Computed values

Formula & Space group & System & Theory & Remark & Magnetic moment per atom [μB per atom] \\
\hline
BaSr2FeSn2O9 & P-3m1 & - & HISS & - & 0.27 \\
FeWBaP2(100) surface & #119 & 3.8 Å thick & DFT (LDA) & - & 0.41 \\
Cu2RuY8 & - & (110) thin film, slab thickness of about 10 Å, indexed in the ordered cell, Y atoms nearest the surface replaced with Lu & DFT-HSE06 & - & 0.16 \\
MnSrSb2(101) surface & #129 & 4.1 Å thick & DFT (LDA) & not the ground state & 0.87 \\
IrUSi3(100) surface & #107 & 6.2 Å thick & PBEsol+D3(BJ) & - & 0.45 \\
Co3Ru2(100) surface & #12 & 3.6 Å thick & DFT-HSE06 & - & 2.20 \\
CrCa3N3(001) surface & #63 & 5.0 Å thick & DFT-PBEsol & - & 0.14 \\
PuK2Cl6(110) surface & #12 & 5.9 Å thick & DFT-HSE06 & - & 0.44 \\
Co2Cu5 & C2/m & (100) surface, 4.1 Å film & optPBE-vdW & - & 0.49 \\
AlFeLa2O6(100) surface & #87 & 10.8 Å thick & WC & not the ground state & 0.50 \\
HCoOCl & P63mc & - & HISS & - & 0.75 \\
AlCoFe4(110) surface & #123 & 7.9 Å thick & DFT-PBEsol & - & 1.80 \\
GaCoFe(100) surface & #107 & 5.7 Å thick & HSE12s & - & 1.65 \\
Ag2Mn2TiSe6 & P-31m & - & MS1 & - & 0.73 \\
CoMn2Cr(110) surface & #123 & 4.0 Å thick & DFT-r2SCAN & doubtful & 1.22 \\
NiFe2Mn(100) surface & #139 & 3.5 Å thick & BEEF-vdW & - & 2.58 \\
Zn3TiZr2 & - & (101) thin film, roughly 12 Å in thickness, a {310} face of the cubic parent, outermost zinc substituted with cadmium & DFT-r2SCAN & doubtful: the cells may be in different spin or electronic states, so their differences needn't come from the stated change & 0.21 \\
V3PO7(11-20) surface & #160 & 8.0 Å thick & HISS & - & 0.55 \\
TiTaO4 & P2/c & (001) surface, 7.5 Å film & DFT-PBEsol & - & 0.17 \\
NpH2 & Fm-3m & - & PBEsol+SOC & not the ground state; doubtful: differences from other cells or methods may come from unequal k-meshes, smearings or other settings & 1.11 \\
GaMn2B2 & #65 & - & DFT-PBEsol & - & 0.15 \\
orthorhombic FeYO3(001) surface & - & 5.1 Å thick & DFT-HSE06 & doubtful: the run may have ended in a false, metastable or unconverged electronic or spin state & 0.60 \\
NiPtFe5Mn & #38 & - & BEEF-vdW & - & 2.26 \\
Pt6MnTi5 & #71 & - & BEEF-vdW & - & 0.19 \\
FeCo3Pd2 & P-3m1 & (10-10) surface, 9.0 Å film & HSEsol & - & 1.64 \\
Cu3AgPd2 & - & (101) thin film, roughly 8 Å in thickness, a {310} face of the cubic parent, outermost copper substituted with nickel & DFT-r2SCAN & - & 0.13 \\
NiCo3(001) surface & #59 & 12.8 Å thick & DFT-r2SCAN & - & 1.55 \\
BiU2N2(101) surface & #139 & 7.4 Å thick & DFT-r2SCAN & - & 0.65 \\
TaFeTe3 & #11 & ultrathin sheet, 2 monolayers & HSE06+D3(BJ) & - & 0.49 \\
BiMnO4 & #65 & - & r2SCAN+rVV10 & - & 0.58 \\
CmCdO2 & #123 & - & PBEsol+U & - & 1.79 \\
CuAg2Co(11-20) surface & #160 & 8.1 Å thick & r2SCAN+rVV10 & - & 0.49 \\